Simulation summary

CeCo₃B₂ (P6/mmm) by r²SCAN → electronic DOS at the Fermi energy 0.42 per eV per atom
Cr₂NiPd₆ (Fmmm) by r²SCAN → shortest Cr–Pd distance 2.62 Å, shortest Ni–Pd distance 2.64 Å
FeRhIr₂ (I4/mmm) by r²SCAN → interband part of Im ε(ω) at a photon energy of 0.5 eV 115, interband part of Im ε(ω) at a photon energy of 0.75 eV 112, interband part of Im ε(ω) at a photon energy of 1 eV 75, interband part of Im ε(ω) at a photon energy of 1.25 eV 59, interband part of Im ε(ω) at a photon energy of 1.5 eV 51, interband part of Im ε(ω) at a photon energy of 2 eV 42
Ni₇PdPt₃ (P1) by r²SCAN → Ni 3d contribution to N(E_F) in states per eV per Ni atom 1.26, Pd 4d contribution to N(E_F) in states per eV per Pd atom 0.65, Pt 5d contribution to N(E_F) in states per eV per Pt atom 0.56